{"compound": "tetragonal YSi2 (001) contact on Cu2CdSnS4 (001)", "method": "r²SCAN+rVV10 with HSE06 band edges", "remark": "this method failed a lab check: a barrier's change between two metals on one substrate", "electron barrier [eV]": 0.105, "hole barrier [eV]": 0.965}
{"compound": "1L-MoSe2 in contact with As (01-12)", "method": "r²SCAN+rVV10 with HSE06 band edges", "remark": "this method failed a lab check: a barrier's change between two contacts, against spectra", "electron barrier [eV]": 0.661, "hole barrier [eV]": 1.14}
{"compound": "Ti2N (210) contact on TaBO4 (100)", "method": "r²SCAN+rVV10 with HSE06 band edges", "remark": "this method failed a lab check: a barrier's change between two metals on one substrate", "electron barrier [eV]": 0.743, "hole barrier [eV]": 4.55}
{"compound": "P63/mmc Ti(10-11) on Fd-3m Ge(100)", "method": "r²SCAN+rVV10 with HSE06 band edges", "remark": "this method failed a lab check: a barrier's change between two metals on one substrate", "electron barrier [eV]": 0.461, "hole barrier [eV]": 0.210, "experimental value": "Ti on Ge: Schottky barrier for electrons 0.56 eV (n-type)"}